trigonal W2V2S5Te3 in No. 156, Mo atom occupying a W lattice site (next to 6 Te), 1 in 6
functional: r2SCAN+D3(BJ)
cell length a: 3.308 Å
unit-cell edge length c: 25.81 Å
doped-site bond distance d_avg, averaged over the 6 nearest neighbours: 2.684 Å
change in average atomic volume: -0.035 %

monoclinic Ca3Mg7Ag4 intermetallic in No. 12, In atom occupying a Mg lattice site (site 2 of 4), 1 in 21
functional: r²SCAN
cell length a: 16.79 Å
b-axis length: 4.537 Å
unit-cell edge length c: 10.53 Å
doped-site bond distance d_avg, averaged over the 3 nearest neighbours: 2.908 Å
change in average atomic volume: -0.112 %

orthorhombic BiGaO3 (bismuth gallium oxide) in No. 62
functional: HSE
cell length a: 5.584 Å
b-axis length: 7.721 Å
unit-cell edge length c: 5.389 Å
mass density: 9.339 g/cm3
average nearest-neighbour interatomic distance: 2.057 Å
shortest interatomic distance: 1.993 Å

cubic IrO2 (iridium oxide) in No. 205, C atom occupying an O lattice site, 1 in 16
functional: r²SCAN
cell length a: 4.887 Å
doped-site bond distance d_avg, averaged over the 3 nearest neighbours: 1.945 Å
change in average atomic volume: 0.350 %

monoclinic Hf2Au8Zn intermetallic in No. 12
functional: r²SCAN
cell length a: 8.112 Å
b-axis length: 12.73 Å
unit-cell edge length c: 4.721 Å

orthorhombic SrCu2O3 (strontium copper oxide) in No. 65, Ru atom occupying a Cu lattice site, 1 in 12
functional: r²SCAN
cell length a: 3.964 Å
b-axis length: 11.55 Å
unit-cell edge length c: 3.507 Å
doped-site bond distance d_avg, averaged over the 4 nearest neighbours: 1.945 Å
change in average atomic volume: 1.440 %

La5GaAl2 in I4/mcm
functional: r²SCAN
cell length a: 8.676 Å
unit-cell edge length c: 12.78 Å

orthorhombic TiRh5 intermetallic in No. 65
functional: r²SCAN
cell length a: 3.801 Å
b-axis length: 11.50 Å
unit-cell edge length c: 3.815 Å

orthorhombic barium orthosilicate in No. 62, Na atom occupying a Ba lattice site (20-fold site), 1 in 8
functional: r²SCAN
cell length a: 7.501 Å
b-axis length: 5.783 Å
unit-cell edge length c: 10.34 Å
⟨dNN⟩ at the dopant site: 2.470 Å
change in average atomic volume: 0.258 %

B20 NiSi in P213, Bi substituting for Si, 1 in 16
functional: r²SCAN
cell length a: 4.599 Å
doped-site bond distance d_avg, averaged over the 7 nearest neighbours: 2.812 Å
change in average atomic volume: 7.509 %

orthorhombic Nb2WSi6 (niobium tungsten silicide) in No. 21
functional: r²SCAN
cell length a: 4.719 Å
b-axis length: 8.250 Å
unit-cell edge length c: 6.531 Å
mass density: 7.030 g/cm3
average nearest-neighbour interatomic distance: 2.550 Å
avg. distance from Si to its 14 NNs: 2.826 Å

trigonal YPdAs (yttrium palladium arsenide) in No. 157, Ge atom occupying an As lattice site (next to 3 Pd and 6 Y), 1 in 9
functional: r²SCAN
cell length a: 7.100 Å
unit-cell edge length c: 3.997 Å
doped-site bond distance d_avg, averaged over the 9 nearest neighbours: 2.823 Å
change in average atomic volume: 0.415 %

HfSnS4 (hafnium tin sulfide), P atom occupying a S lattice site (next to 1 Hf and 2 Sn) in a sheet, 12.5% P
functional: HSE
cell length a: 6.411 Å
b-axis length: 7.540 Å
separation of the outermost nuclei along the surface normal: 2.958 Å
doped-site bond distance d_avg, averaged over the 3 nearest neighbours: 2.619 Å
ΔA_atom/A_atom: 3.660 %

beta-W-type Nb3In, Au atom occupying a Nb lattice site, 1 in 24
functional: r²SCAN
cell length a: 5.304 Å
doped-site bond distance d_avg, averaged over the 14 nearest neighbours: 3.107 Å
change in average atomic volume: -0.134 %

monoclinic GaS (gallium(II) sulfide) in No. 12
functional: r2SCAN+D3(BJ)
cell length a: 16.00 Å
b-axis length: 3.579 Å
unit-cell edge length c: 9.395 Å

Fr2TaOCl5 in I4mm
functional: HSE
cell length a: 7.310 Å
unit-cell edge length c: 11.24 Å

monoclinic Sc2Pd2Ge (scandium palladium germanide) in No. 15
functional: r²SCAN
cell length a: 9.147 Å
b-axis length: 5.828 Å
unit-cell edge length c: 7.056 Å

rhombohedral Ga6AlN7 (gallium aluminum nitride) in No. 160, Si atom occupying a N lattice site (site 1 of 7), 4.76% Si
functional: r²SCAN
cell length a: 3.198 Å
unit-cell edge length c: 55.28 Å
doped-site bond distance d_avg, averaged over the 4 nearest neighbours: 2.244 Å
change in average atomic volume: 3.739 %

tetragonal Ni3Cu4 intermetallic in No. 139
functional: r²SCAN
cell length a: 2.493 Å
unit-cell edge length c: 24.76 Å

trigonal Hf2TiC3 (hafnium titanium carbide) in No. 164, P atom occupying a C lattice site (site 3 of 4), 1 in 24
functional: r²SCAN
cell length a: 3.238 Å
unit-cell edge length c: 15.79 Å
doped-site bond distance d_avg, averaged over the 6 nearest neighbours: 2.434 Å
change in average atomic volume: 1.854 %

cubic Mg3Gd intermetallic in No. 225
functional: GGA-PBEsol
remark: not the ground state
cell length a: 7.279 Å
mass density: 3.964 g/cm3
average nearest-neighbour interatomic distance: 3.152 Å
shortest interatomic distance: 3.152 Å
experimental value: a = 7.3 Å (β1 fcc, precipitate in Mg alloy)

monoclinic Fe8Au intermetallic in No. 12
functional: GGA-PBEsol
cell length a: 9.008 Å
b-axis length: 8.510 Å
unit-cell edge length c: 2.962 Å
mass density: 9.970 g/cm3
average nearest-neighbour interatomic distance: 2.416 Å
avg. distance from Au to its 14 NNs: 2.714 Å

Sn3Se2S4 in P-1
functional: r2SCAN+D3(BJ)
cell length a: 6.431 Å
b-axis length: 6.431 Å
unit-cell edge length c: 7.093 Å
mass density: 4.909 g/cm3
average nearest-neighbour interatomic distance: 2.594 Å
mean interlayer distance: 6.066 Å

orthorhombic CaMg2Rh intermetallic in No. 62
functional: GGA-PBEsol
cell length a: 7.771 Å
b-axis length: 7.862 Å
unit-cell edge length c: 5.599 Å